When the etch reaction FeCl2(s) + 2 CH4(g) → Fe(CH3)2(g) + 2 HCl(g) of bulk FeCl2 in C2/m is calculated with HSE06-D3(BJ)//r2SCAN+rVV10 (remark: only r2SCAN+rVV10 has a lab check's verdict), the overall reaction energy per atom removed is 6.45 eV. When the reaction Zr* + 4 F* + 3 HI(g) → ZrFI3(g) + 3 HF(g) at the added Zr atom (originally bonded to 6 F) on β-ZrF₄(100) with one added ZrF₄ unit (cell area 1.54 nm²) is calculated with HSE06-D3(BJ)//r2SCAN+rVV10 (remark: r2SCAN+rVV10 missed its lab check on which materials etch), the overall reaction energy per atom removed is 2.25 eV. When the reaction Hf* + 4 F* + SiCl4(g) → Hf vacancy + HfF3Cl(g) + SiFCl3(g) at a top Hf atom (originally bonded to 6 F; already out on the surface, 6.3 Å from its lattice site) on fluorinated m-HfO₂(-111) with 18.3 F/nm² (on a reconstructed surface, cell area 1.31 nm²) is calculated with RPBE//r2SCAN+rVV10 (remark: r2SCAN+rVV10 missed its lab check on which materials etch; the surface has many rebuilt forms, and lower ones may exist; the surface is metastable, as it has a lower form), the overall reaction energy per atom removed is 0.65 eV. We ran r2SCAN+rVV10 on the reaction La* + 3 Cl* + 3 CF3COOH(g) → La vacancy + La(CF3COO)3(g) + 3 HCl(g) at a top La atom (originally bonded to 8 Cl) on LaCl₃ surface with (10-10) orientation (cell area 1.96 nm²) (remark: this method missed its lab check on which materials etch) and found that its overall reaction energy per atom removed is 4.41 eV. When the reaction Sc* + 3 F* + 2 CH3COOH(g) → Sc vacancy + ScF(CH3COO)2(g) + 2 HF(g) at a top Sc atom (originally bonded to 5 F) on fivefold site of ScF₃(100) (cell area 1.62 nm²) is calculated with rev-vdW-DF2//r2SCAN+rVV10 (remark: r2SCAN+rVV10 missed its lab check on which materials etch; includes a rearrangement of the surface; the vacancy's form may be peculiar to r2SCAN+rVV10), the overall reaction energy per atom removed is 4.56 eV. When the reaction Ca* + 2 HCl(g) + 2 CO(g) → Ca vacancy holding 2 H + CaCl2(CO)2(g) at a top Ca atom (originally bonded to 5 O) on clean CaO(100) (cell area 1.37 nm²) is calculated with rev-vdW-DF2//r2SCAN+rVV10 (remark: not checked against measurements), the overall reaction energy per atom removed is -0.57 eV. We ran rev-vdW-DF2//r2SCAN+rVV10 on the reaction Ga* + 3 F* + SiBr4(g) → Ga vacancy + GaF2Br(g) + SiFBr3(g) at a top Ga atom (originally bonded to 6 F) on GaF₃(01-12) (6-fold coordinated site) (cell area 2.01 nm²) (remark: r2SCAN+rVV10 missed its lab check on which materials etch) and found that its overall reaction energy per atom removed is 2.59 eV. We ran ωB97M-V//r2SCAN+rVV10 on the reaction Y* + 3 F* + 2 PMe3(g) → Y vacancy + YF3(PMe3)2(g) at a top Y atom (originally bonded to 8 F) on YF₃ surface with (010) orientation (cell area 1.66 nm²) (remark: not checked against measurements) and found that its overall reaction energy per atom removed is 4.65 eV. When the reaction Ni* + 2 HCl(g) + TMEDA(g) → Ni vacancy holding 2 H + NiCl2(TMEDA)(g) (TMEDA = tetramethylethylenediamine) at a top Ni atom (originally bonded to 5 O) on clean NiO(100) (cell area 1.38 nm²) is calculated with ωB97M-V//r2SCAN+rVV10 (remark: not checked against measurements), the overall reaction energy per atom removed is -1.66 eV. When the reaction Zr* + 4 F* + 2 Htfac(g) → ZrF2(tfac)2(g) + 2 HF(g) (tfac = trifluoroacetylacetonate) at the added Zr atom (originally bonded to 6 F) on β-ZrF₄(100) with one added ZrF₄ unit (cell area 1.54 nm²) is calculated with r2SCAN+rVV10 (remark: this method missed its lab check on which materials etch), the overall reaction energy per atom removed is 1.62 eV. When the reaction Al* + 3 F* + 2 CO(g) → Al vacancy + AlF3(CO)2(g) at a top Al atom (originally bonded to 6 F) on α-AlF3(01-12) at its sixfold site (1.92 nm² cell) is calculated with HSE06-D3(BJ)//r2SCAN+rVV10 (remark: not checked against measurements), the overall reaction energy per atom removed is 4.23 eV. When the etch reaction SnF4(s) + 4 CH3COOH(g) → Sn(CH3COO)4(g) + 4 HF(g) of solid SnF₄ in I4/mmm is calculated with r2SCAN+rVV10, the overall reaction energy per atom removed is 1.42 eV. We ran r2SCAN+rVV10 on the etch reaction 1/2 Y2O3(s) + 3 HCl(g) + CH3CN(g) → YCl3(CH3CN)(g) + 1.5 H2O(g) of solid Y₂O₃ in Ia-3 and found that its overall reaction energy per atom removed is -0.16 eV. When the etch reaction MgF2(s) + NMe3(g) → MgF2(NMe3)(g) of solid MgF₂ in P42/mnm is calculated with rev-vdW-DF2//r2SCAN+rVV10 (remark: only r2SCAN+rVV10 has a lab check's verdict), the overall reaction energy per atom removed is 2.59 eV. When the reaction Sn* + 4 CH3SH(g) → Sn vacancy holding 4 H + Sn(SCH3)4(g) at a top Sn atom (originally bonded to 5 O) on bare r-SnO₂(110) (r = rutile) (cell area 1.29 nm²) is calculated with RPBE//r2SCAN+rVV10 (remark: r2SCAN+rVV10 missed its lab check on which materials etch; sensitive to the slab's thickness), the overall reaction energy per atom removed is -1.89 eV. We ran r2SCAN+rVV10 on the reaction Cd* + 2 F* + 2 SiH4(g) → Cd vacancy + CdH2(g) + 2 SiH3F(g) at a top Cd atom (originally bonded to 7 F) on CdF₂ surface with (111) orientation (cell area 1.50 nm²) (remark: this method missed its lab check on which materials etch) and found that its overall reaction energy per atom removed is 2.94 eV. We ran ωB97M-V//r2SCAN+rVV10 on the etch reaction CaF2(s) + 2 C2H6(g) → Ca(C2H5)2(g) + 2 HF(g) of solid CaF₂ in Fm-3m (remark: only r2SCAN+rVV10 has a lab check's verdict) and found that its overall reaction energy per atom removed is 10.33 eV. We ran HSE06-D3(BJ)//r2SCAN+rVV10 on the reaction Zn* + 2 F* + 2 CH4(g) → Zn vacancy + Zn(CH3)2(g) + 2 HF(g) at a top Zn atom (originally bonded to 5 F) on ZnF2(101) (1.32 nm² cell) (remark: r2SCAN+rVV10 missed its lab check on which materials etch) and found that its overall reaction energy per atom removed is 5.11 eV.